Calculated properties

Within DFT-HSE06, the Sc$_{Si}$–O$_{i}$ center in 4H-silicon carbide (4H polytype, charge +1, spin 1, on the quasi-cubic site of Si, about C1 symmetry, nucleus: Si with 4 C at 1.85 to 1.88 Å, 3.76 Å from the atom with the most spin) (remark: the ground state is unsure; the isotropic part lacks core polarization) is found to have a principal ²⁹Si hyperfine value (smallest in size) of 12.1 MHz, a principal ²⁹Si hyperfine value (middle in size) of 13.4 MHz and a principal ²⁹Si hyperfine value (largest in size) of 14.1 MHz.
Within DFT-HSE06, the Bi$_{Si}$–V$_{Si}$ center in Si (silicon) (charge 0, spin 1/2, about Cs symmetry, nucleus: Si with 3 Si at 2.34 to 2.35 Å and 1 Bi at 2.71 Å, 4.52 Å from the atom with the most spin, mean of 2 alike) (remark: the ground state is unsure; may be spin-contaminated; the isotropic part lacks core polarization) is found to have a principal ²⁹Si hyperfine value (smallest in size) of -33.4 MHz, a principal ²⁹Si hyperfine value (middle in size) of -34.5 MHz and a principal ²⁹Si hyperfine value (largest in size) of -67.1 MHz.